DFT results

Task: estimate the r2SCAN+rVV10 result for Sr4GeTeBr2 (P2/m, #10).
Answer: closest Sr–Ge contact distance 3.01 angstrom, closest Sr–Te contact distance 3.26 angstrom and closest Sr–Br contact distance 3.28 angstrom

Task: estimate the r²SCAN result for AgAuZn3 (Cmcm, #63).
Answer: distance between nearest zinc atoms 2.43 angstrom, closest Au–Zn contact distance 2.54 angstrom and distance between nearest silver atoms 2.88 angstrom

Q: What does r²SCAN give for Ti2VSe4 (C2/m, #12)?
A: The closest Ti–Se contact distance is 2.53 angstrom and the closest V–Se contact distance is 2.58 angstrom.

Q: What does r²SCAN give for Ti5Co6Cu (Immm)?
A: The closest Ti–Co contact distance is 2.49 angstrom and the closest Co–Cu contact distance is 2.60 angstrom.

Q: What does r²SCAN give for Sr2AgNpS5 (Cmc21)?
A: The closest Ag–S contact distance is 2.45 angstrom, the closest Np–S contact distance is 2.51 angstrom and the closest Sr–S contact distance is 2.93 angstrom.

Q: What does r²SCAN give for Ta4RhC2 (Cmcm)?
A: The closest Ta–C contact distance is 2.18 angstrom and the closest Ta–Rh contact distance is 2.58 angstrom.

Task: estimate the r²SCAN result for Bi6SnO12 (R-3).
Answer: closest Sn–O contact distance 2.08 angstrom and closest Bi–O contact distance 2.19 angstrom

Task: estimate the r²SCAN result for ScHf4Ru5 (P4/mmm, #123).
Answer: closest Hf–Ru contact distance 2.74 angstrom and closest Sc–Ru contact distance 2.82 angstrom

Q: What does r2SCAN+rVV10 give for RbCuRhCl6 (C2, #5)?
A: The closest Cu–Cl contact distance is 2.32 angstrom, the closest Rh–Cl contact distance is 2.33 angstrom and the closest Rb–Cl contact distance is 3.22 angstrom.

Q: What does r²SCAN give for La3Cu2Si4 (C2/m, #12)?
A: The closest Cu–Si contact distance is 2.34 angstrom and the closest La–Si contact distance is 3.08 angstrom.

Q: What does r²SCAN give for TbIrIn (P-62m, #189)?
A: The closest Ir–In contact distance is 2.75 angstrom and the closest Tb–Ir contact distance is 3.01 angstrom.

Q: What does r²SCAN give for Tb3Co11B4 (P6/mmm, #191)?
A: The closest Co–B contact distance is 2.04 angstrom, the distance between nearest cobalt atoms is 2.42 angstrom and the closest Tb–Co contact distance is 2.88 angstrom.

Q: What does r²SCAN give for Gd2Al (Pnma, #62)?
A: The closest Gd–Al contact distance is 3.06 angstrom.

Q: What does r²SCAN give for Co2RhIrSe8 (P2/m)?
A: The closest Co–Se contact distance is 2.45 angstrom, the distance between nearest selenium atoms is 2.47 angstrom, the closest Ir–Se contact distance is 2.50 angstrom and the closest Rh–Se contact distance is 2.50 angstrom.

Q: What does r²SCAN give for Pd2Pt3Ag (P-3m1)?
A: The distance between nearest silver atoms is 2.77 angstrom, the distance between nearest palladium atoms is 2.77 angstrom and the distance between nearest platinum atoms is 2.77 angstrom.

Task: estimate the r2SCAN+rVV10 result for C10H13ClN2O4S (C2/m).
Answer: closest H–O contact distance 0.97 angstrom, closest H–N contact distance 1.04 angstrom, closest C–H contact distance 1.08 angstrom, closest C–N contact distance 1.31 angstrom, closest C–O contact distance 1.32 angstrom and distance between nearest carbon atoms 1.38 angstrom